Calculations on α-Ga4GeO8 (space group C2/m) (-2% biaxial strain in the (010) plane) with MACE-MPA-0 (machine-learned potential) yield an elastic strain energy of 7.645 meV atom⁻¹ and an avg. in-plane stress (+ = tension) of -5.530 GPa. With WC, we obtain for dinickel germanide (Ni₂Ge) (space group P6₃/mmc) (at 4.5 GPa) a density of electronic states g(E) within roughly 0.2 eV on either side of the Fermi level of 0.599 states/eV per atom. Calculations on a sheet of ordered W₀.₅Mo₀.₅Te₂ (-0.8% biaxial strain in its plane) with DFT (PBE) yield a theoretical lowest direct bandgap of 1.102 eV. With MACE-MPA-0 (machine-learned potential), we obtain for D022 niobium trialuminide (space group I4/mmm) an atomic volume of 15 Å³ per atom. Calculations on TaMoN2 (space group P-6m2) with DFT (PBEsol) yield a c13 of 219.6 GPa, a c33 of 769.9 GPa, a c44 of 159.4 GPa, an unscreened plasma energy averaged over polarisation directions of 5.401 eV, an intraband plasma energy for polarisation parallel to the basal plane of 5.274 eV and an unscreened plasma frequency along c of 5.645 eV. With DFT (PBE), we obtain for W₂IrAg (space group Pmm2) (at 6 GPa) an atomic volume of 15 Å³ per atom. Calculations on TiVSi₂ (space group Pmmm) with DFT (PBEsol) (remark: doubtful: it includes the strain energy of another functional's geometry) yield a formation energy per atom of -0.5 eV atom⁻¹. Calculations on Mn₂HgSeTe₂ (space group P3m1) with SevenNet-0 (machine-learned potential) (remark: not the ground state) yield an incompressibility of 44 GPa.